Calculated properties

compound, symmetry, functional, remark, result
RbAuTiO3, Imma, HSE, -, calculated minimum direct band gap 4.02 eV; calculated band gap including spin-orbit coupling 3.83 eV; calculated density 4.18 g/cm³; energy relative to competing phases 80 meV atom⁻¹
triclinic K7SmIrTa7O24, No. 1, r²SCANh, 4f levels left out, calculated band gap including spin-orbit coupling 1.66 eV